First-principles data

| crystal | space group | theory | V/N [Å^3/atom] |
|---|---|---|---|
| Nb6PdAu | Pm-3 | DFT (r2SCAN) | 17.5 |